Simulation summary

Calculations on phosphorus-site germanium (Ge_P) in zinc-blende gallium phosphide (charge 0, spin 1/2, about C1 symmetry, nucleus: Ga with 3 P at 2.34 to 2.36 Å and 1 Ge at 2.52 Å, 2.52 Å from the atom with the most spin) with DFT-HSE06 (remark: sensitive to the k-mesh) yield a N↑ − N↓ in the atom's Voronoi cell of 0.137 electrons, a s contribution to the site's PAW-sphere spin magnetisation of 0.007 electrons, a local p-channel spin population (PAW-sphere projection) of 0.113 electrons and an integrated d spin density inside the atomic PAW sphere of 0.017 electrons.
Calculations on the chlorine-hydrogen pair (Cl_O–H_i) in baddeleyite (zirconia) (charge -1, spin 1/2, on the O site with 3 Zr at a mean 2.09 Å, about C1 symmetry, nucleus: Zr with 6 O at 2.12 to 2.30 Å and 1 Cl at 2.47 Å, with the most spin) with DD-PBE0 on HSE06 geometries yield a N↑ − N↓ in the atom's Voronoi cell of 0.423 electrons.
Calculations on hafnium-site lutetium (Lu_Hf) in monoclinic hafnium oxide (charge +1, spin 1, about C1 symmetry, nucleus: Hf with 7 O at 2.05 to 2.19 Å, 3.84 Å from the atom with the most spin) with r²SCAN on HSE06 geometries (remark: a lower, rearranged state exists) yield a N↑ − N↓ in the atom's Voronoi cell of -0.018 electrons.
Calculations on the gallium-silicon pair (Ga_As–Si_As) in cubic gallium arsenide (charge +1, spin 1, about Cs symmetry, nucleus: Ga with 3 As at 2.42 to 2.45 Å and 1 Ga at 2.55 Å, 2.55 Å from the atom with the most spin, mean of 2 alike) with DFT-HSE06 (remark: the ground state is unsure) yield a N↑ − N↓ in the atom's Voronoi cell of 0.181 electrons, a s contribution to the site's PAW-sphere spin magnetisation of 0.009 electrons, a local p-channel spin population (PAW-sphere projection) of 0.135 electrons and an integrated d spin density inside the atomic PAW sphere of 0.018 electrons.
With DD-PBE0 on HSE06 geometries, we obtain for the lanthanum-titanium pair (La_Hf–Ti_Hf) in ordered Hf0.5Zr0.5O2 (space group Pc) (polar orthorhombic phase, Hf and Zr in alternate (001) planes, charge 0, spin 1/2, about C1 symmetry, nucleus: Zr with 7 O at 2.03 to 2.24 Å, 3.21 Å from the atom with the most spin) (remark: a lower, rearranged state exists) a N↑ − N↓ in the atom's Voronoi cell of -0.004 electrons.
With PBEsol on HSE06 geometries, we obtain for the platinum-sulfur pair (Pt_Si–S_Si) in diamond cubic silicon (space group Fd-3m) (charge -1, spin 1/2, about Cs symmetry, nucleus: Si with 1 Pt at 2.35 Å and 3 Si at 2.35 to 2.37 Å, 2.35 Å from the atom with the most spin, mean of 2 alike) (remark: this charge is never the stable one) a N↑ − N↓ in the atom's Voronoi cell of 0.101 electrons.
Calculations on the cobalt interstitial (Co_i) in diamond-cubic germanium (space group Fd-3m) (at the measured lattice, charge +1, spin 1, about Td symmetry, nucleus: Ge with 4 Ge at 2.45 Å, 4.69 Å from the atom with the most spin, mean of 12 alike) with r²SCAN on HSE06 geometries yield a N↑ − N↓ in the atom's Voronoi cell of 0.008 electrons.
Calculations on phosphorus-site germanium (Ge_P) in ZB indium phosphide (charge 0, spin 1/2, about C1 symmetry, nucleus: P with 4 In at 2.55 to 2.58 Å, 4.13 Å from the atom with the most spin) with DFT-HSE06 (remark: sensitive to the k-mesh) yield a N↑ − N↓ in the atom's Voronoi cell of 0.041 electrons, a s contribution to the site's PAW-sphere spin magnetisation of 0.001 electrons and a local p-channel spin population (PAW-sphere projection) of 0.024 electrons.
With DD-PBE0 on HSE06 geometries, we obtain for the phosphorus-scandium pair (P_C–Sc_Si) in 4H-silicon carbide (space group P63mc) (4H polytype, charge +1, spin 1/2, on the quasi-cubic site of C and the quasi-cubic site of Si, about Cs symmetry, nucleus: C with 3 Si at 1.83 to 1.85 Å and 1 Sc at 2.07 Å, 3.68 Å from the atom with the most spin, mean of 2 alike) a N↑ − N↓ in the atom's Voronoi cell of 0.024 electrons.
Calculations on Hf on La's site next to Zr on La's site in hexagonal La2O3 (space group P-3m1) (charge +1, spin 1/2, about Cs symmetry, nucleus: Zr with 5 O at 2.05 to 2.16 Å, part of the defect and with the most spin) with PBEsol on HSE06 geometries (remark: this charge is never the stable one) yield a N↑ − N↓ in the atom's Voronoi cell of 0.161 electrons.
Calculations on aluminum-site nickel (Ni_Al) in corundum (alumina) (charge -2, spin 1/2, about C1 symmetry, nucleus: Ni with 4 O at 1.97 to 2.24 Å, part of the defect and with the most spin) with r²SCAN on HSE06 geometries yield a N↑ − N↓ in the atom's Voronoi cell of 0.933 electrons.
Calculations on Fe on Ga's site next to S on O's site in beta-Ga2O3 (space group C2/m) (charge +2, spin 5/2, on the O site with 3 Ga at a mean 1.91 Å and the Ga site with 6 O at a mean 2.00 Å, about C1 symmetry, nucleus: Ga with 4 O at 1.84 to 1.86 Å, 3.37 Å from the atom with the most spin) with DD-PBE0 on HSE06 geometries yield a N↑ − N↓ in the atom's Voronoi cell of 0.007 electrons.
With DD-PBE0 on HSE06 geometries, we obtain for yttrium-site antimony (Sb_Y) in cubic yttrium oxide (space group Ia-3) (charge +1, spin 1/2, on the Y site with 6 O at a mean 2.28 Å, about C3 symmetry, nucleus: Y with 6 O at 2.27 to 2.31 Å, 5.3 Å from the atom with the most spin, mean of 3 alike) (remark: this charge is never the stable one) a N↑ − N↓ in the atom's Voronoi cell of 0.001 electrons.
Calculations on Hf on Si's site next to Si on N's site in β-Si3N4 (space group P63/m) (charge -2, spin 1/2, on the N site with 3 Si at a mean 1.74 Å, about C1 symmetry, nucleus: Si with 3 N at 1.78 to 1.83 Å and 1 Si at 2.39 Å, 2.39 Å from the atom with the most spin) with PBEsol on HSE06 geometries yield a N↑ − N↓ in the atom's Voronoi cell of 0.153 electrons.
Calculations on N on O's site next to N on O's site in rutile SnO2 (space group P42/mnm) (charge +1, spin 1/2, about C1 symmetry, nucleus: Sn with 4 O at 1.96 to 2.08 Å and 2 N at 2.09 to 2.14 Å, 2.09 Å from the atom with the most spin) with DFT-HSE06 (remark: this charge is never the stable one) yield a N↑ − N↓ in the atom's Voronoi cell of 0.003 electrons, a s contribution to the site's PAW-sphere spin magnetisation of -0.007 electrons, a local p-channel spin population (PAW-sphere projection) of -0.002 electrons, an integrated d spin density inside the atomic PAW sphere of 0.013 electrons and an atomic f spin population ρf (PAW sphere) of 0.004 electrons.